Simulation summary

compound, symmetry, system, method, remark, result
Pb3Sb2S4Te2, "R-3m, #166", -, rVV10, doubtful: the gap is so narrow that the bands may be inverted, electron effective mass 0.09 m_e
PbSi2CGe2, "Imm2, #44", on the lattice of SnSi2CGe2, r2SCAN+rVV10, -, density of electronic states g(E) within roughly 0.2 eV on either side of the Fermi level 0.204 states/eV per atom
NaGeH, "P2_1/m, #11", -, DFT (r2SCAN), -, lowest zone-center optical phonon frequency (negative if imaginary) 115.2 cm^-1
Al4SiGe3P4, "Cm, #8", -, rMS-RPBEl, doubtful: the cell isn't fully relaxed, average volume per atom 22 A^3/atom